Simulation summary

PBE run on (11-20)-oriented Si2CGe surface (space group R3m, rhombohedral), 3.4 Å thin film finished: surface energy σ = 0.43 J m⁻²
RPBE run on C54 TiSi2 (space group Fddd), (001) surface, 4.3 Å film finished: DOS within ~0.2 eV of E_F = 0.784 states/eV per atom
PBEsol run on In2GaAs2Sb (space group P3m1) finished: DOS within ~0.4 eV of E_F = 0.085 states/eV per atom
MACE-MPA-0 (machine-learned potential) run on Ta2NbGe3Si3 (space group C2), (001) surface, 20.1 Å film finished: surface energy σ = 1.58 J m⁻²